Calculated properties

crystal; space group; case; method; cell length a [angstrom]; unit cell dimension c [angstrom]; theoretical density [g/cc]; mean distance to the closest neighbouring atom [angstrom]; minimum distance from P to its nearest neighbors [angstrom]; maximum distance from P to its first-shell neighbors [angstrom]
hexagonal ClCrP; #187; at 2 GPa; rev-vdW-DF2; 3.438; 11.14; 3.447; 2.390; 2.254; 2.283